First-principles data

According to r²SCAN, hexagonal CuBaSb(11-24) in P6_3/mmc, hexagonal has a surface formation energy of 0.63 J m⁻².